{"compound": "Bi25GaO39", "space_group": "P1", "system": "electron self-trapping", "method": "r2SCAN meta-GGA", "polaron self-trapping energy [eV]": 0.08, "depth of the level below the bottom of the conduction band [eV]": 1.10, "energy cost of the lattice distortion [eV]": 1.02}
{"compound": "CaAg", "space_group": "Cmcm", "system": "(001)-oriented surface, outermost layer CaAg, subsurface CaAg", "method": "r2SCAN meta-GGA", "isotropic surface stress f (tensile positive) [N/m]": 0.5}
{"compound": "monoclinic ZrO2", "space_group": "P21/c", "system": "Si on Zr's site next to interstitial H", "method": "r2SCAN meta-GGA", "metastable (0/+) level relative to the valence band maximum [eV]": 3.82, "metastable (-/0) level relative to the valence band maximum [eV]": 1.65}
{"compound": "Y2ZnS4", "space_group": "Pnma", "system": "fluorine on the sulfur site (F_S), site 4c at 0.07 0.25 0.74", "method": "r2SCAN with HSE06 band edges", "E_ZPL (hole capture, initial charge -1) [eV]": 2.68, "reorganization energy for hole capture by the q = -1 defect [eV]": 0.99, "average phonon energy for hole capture in charge state -1 [meV]": 27, "lower limit on the Huang–Rhys factor for hole capture by a center of charge -1": 36.4, "classical hole capture barrier (q = -1) [eV]": 0.73, "peak emission energy E_em for hole capture at charge -1 (if radiative) [eV]": 1.69}